DFT results

At the DFT (PBEsol) level, Y₂ScAlN₄ (space group R3m) shows a ΔHf of -1.66 eV atom⁻¹. According to SevenNet-l3i5 (machine-learned potential), face-centered cubic tungsten (remark: doubtful: the cell is unstable against strain in DFT) has an elastic stiffness constant C11 of 162.8 GPa, an elastic stiffness constant C12 of 232.1 GPa and an elastic stiffness constant C44 of 52.23 GPa. According to GFN1-xTB (tight binding), CoNi₃Si₈ (space group Pm-3m) (under biaxial strain of +1% in the (001) plane) has an average volume per atom of 14.6 Å³/atom. At the DFT (PBE) level, ScCu₂InO₄ (space group P-3m1) shows a ΔHf of -1.76 eV atom⁻¹. According to DFT-LDA, a sheet of SnSe2 (+1.2% biaxial strain in its plane) has a strain energy per atom of 2.727 meV atom⁻¹ and a mean in-plane stress (σxx + σyy)/2 (negative in compression) of 0.965 N/m. According to DFT (PBEsol), TiWRh₃Co₃ (space group P-4m2) has a DOS near EF (about ±0.2 eV) of 0.812 states/eV per atom. At the DFT (PBE) level, ordered ZnSe₀.₂₅Te₀.₇₅ (space group P4mm) shows a computed band gap of 0.58 eV. According to PBE+D3(BJ), ordered InSe₀.₅S₀.₅ (space group R3m) (shear strain of +3.38% between the [1-100] and [0001] directions) has a strain energy per atom of 1.128 meV atom⁻¹ and a shear stress component of 0.407 GPa.